{"formula": "trigonal MgY₂S₃", "sg": "P3̄m1, trigonal", "xc": "DFT-r2SCAN", "frequency of the lowest Γ-point optical mode (negative values denote imaginary frequencies) [cm-1]": 122.3}
{"formula": "monoclinic TaNb₄VC₃", "sg": "Cm, monoclinic", "xc": "SevenNet-0 (machine-learned potential)", "frequency of the lowest Γ-point optical mode (negative values denote imaginary frequencies) [cm-1]": 111.6}
{"formula": "cubic NbAg₇", "sg": "Fm3̄m, cubic", "xc": "HISS", "frequency of the lowest Γ-point optical mode (negative values denote imaginary frequencies) [cm-1]": 48.35}
{"formula": "trigonal MgHg₅Se₂Te₄", "sg": "P3m1, trigonal", "xc": "DFT-PBEsol", "frequency of the lowest Γ-point optical mode (negative values denote imaginary frequencies) [cm-1]": 14.28}
{"formula": "cubic CrTl", "sg": "Fd3̄m, cubic", "xc": "SevenNet-0 (machine-learned potential)", "frequency of the lowest Γ-point optical mode (negative values denote imaginary frequencies) [cm-1]": 60.31}
{"formula": "hexagonal Rb₂NaBi", "sg": "P6₃/mmc, hexagonal", "xc": "PET-MAD-S 1.6 (machine-learned potential)", "frequency of the lowest Γ-point optical mode (negative values denote imaginary frequencies) [cm-1]": 30.54}
{"formula": "H-type La₂Si₂O₇", "case": "uniaxial strain ∥ [010]: +0.75%", "experiment": "unstrained La2Si2O7 (phase not stated): refractive index 1.762 (at 589 nm, greatest principal value)", "xc": "DFT-r2SCAN", "frequency of the lowest Γ-point optical mode (negative values denote imaginary frequencies) [cm-1]": 48.71, "one-third of the trace of the high-frequency dielectric tensor": 3.446, "static refractive index n(0) averaged over directions": 1.856}
{"formula": "hexagonal TaSnSe₂", "sg": "P6₃/mmc, hexagonal", "xc": "HISS", "frequency of the lowest Γ-point optical mode (negative values denote imaginary frequencies) [cm-1]": 15.27}
{"formula": "Co3PdNi2", "sg": "Amm2", "xc": "EAM (force field)", "frequency of the lowest Γ-point optical mode (negative values denote imaginary frequencies) [cm-1]": 88.20}
{"formula": "tetragonal Hg₃Zn₂S₅", "sg": "I4̄m2, tetragonal", "xc": "Stillinger-Weber (force field)", "frequency of the lowest Γ-point optical mode (negative values denote imaginary frequencies) [cm-1]": 33.20}
{"formula": "Cd2Zn3STe4", "sg": "R3m", "xc": "Stillinger-Weber (force field)", "frequency of the lowest Γ-point optical mode (negative values denote imaginary frequencies) [cm-1]": 32.80}
{"formula": "hexagonal Ba₅Zn₆", "sg": "P6̄m2, hexagonal", "xc": "DFT-HSE06", "frequency of the lowest Γ-point optical mode (negative values denote imaginary frequencies) [cm-1]": 40.55}